Computed values

## PtV2Nb2 (P2/m, no. 10)
revTPSS results
electronic density of states near the Fermi level (within about 0.4 eV): 1.153 states/eV per atom

## Au2Rb2SeS5 (C2, no. 5)
TPSS results
remark: doubtful: it includes the strain energy of another functional's geometry
formation enthalpy: -0.42 eV per atom

## PtZrSi (Pnma, no. 62), [001] axis strained uniaxially by +1%
HSE06 hybrid DFT results
calculated band gap: 0.00 eV

## A15 RhCr3, -0.5% (001) biaxial strain
DFT (PBEsol) results
electronic density of states near the Fermi level (within about 0.2 eV): 1.571 states/eV per atom
E_strain: 0.969 meV/atom
mean in-plane stress σ∥ (positive = tensile): -2.678 GPa

## HCoOCl (P6_3mc, no. 186), parallel spins
B3LYP results
remark: doubtful
calculated band gap: 2.46 eV

## ordered SnTe0.25S1.75 (P3m1, no. 156), +1.5% (0001) biaxial strain
r²SCAN+D3(BJ) results
remark: without LO-TO splitting
highest optical phonon frequency at Γ: 318 1/cm

## Ga4InCu2 (C2/m, no. 12), +1.5% (100) biaxial strain
r2SCAN meta-GGA results
cell volume per atom: 17.5 A^3/atom

## MgCr3VSe8 (R3m)
DFT (PBEsol) results
formation enthalpy: -0.61 eV per atom

## MgC2 (P4_2/mnm, no. 136), +1.5% (110) biaxial strain
HSE06 hybrid DFT results
strain along the (110) plane normal: -0.412 %

## Li3La3Sb4 (I-43d, no. 220)
r2SCAN meta-GGA results
formation enthalpy: -1.05 eV per atom

## Fe2V3Nb3 (Fmmm, no. 69), Fmmm atomic arrangement with 50% mixed pairs
DFT (PBEsol) results
electronic density of states near the Fermi level (within about 0.2 eV): 0.755 states/eV per atom
total energy with respect to the Fmmm configuration with 75% unlike-atom pairs: -19.2 meV/atom

## Sn3MoS4Se4 (Pm, no. 6)
rev-vdW-DF2 results
electronic density of states near the Fermi level (within about 0.4 eV): 0.313 states/eV per atom